DFT results

a Si vacancy near the interface of pseudomorphic Si0.75Ge0.25 on Si(001), 7.6 Å into the Si0.75Ge0.25 from interface 1, at a site bonded to 1 Ge + 3 Si by TASK (remark: one site in one model; the same calculation in HSE06 missed its lab check) -> Et − Ev (0/-1), Si0.75Ge0.25 0.42 eV, Et − Ev (-1/-2), Si0.75Ge0.25 0.57 eV